DFT results

## Mg on 1L 1T-PtSe2 (one adsorbed atom)
r2SCAN+rVV10 results
shortest distance to an Se atom at the transition state of the lowest-barrier hop: 2.66 angstrom
elevation above the unadsorbed surface's outermost atom at the activated state of the easiest hop: 1.93 angstrom
QTAIM (Bader) charge at the saddle point of the lowest-barrier hop: 0.95 e
absolute Hirshfeld spin moment of the adatom at the saddle point of the easiest hop: 0.35 μB